- monoclinic hafnium dioxide [#14], V_O-Ba_Hf associate, charge -1, spin 1/2, on the O site with 3 Hf at a mean 2.08 Å, about C1 symmetry, nucleus: Hf with 7 O at 2.03 to 2.26 Å, 3.5 Å from the atom with the most spin: r²SCAN on HSE06 geometries (remark: hardly checked against measurements for such a metal; the orbital term is left out, and may be large; the isotropic part lacks core polarization) A_iso(¹⁷⁷Hf) 17.8 MHz, dipolar ¹⁷⁷Hf hyperfine coupling constant T (A∥ = a_iso + 2T) 0.74 MHz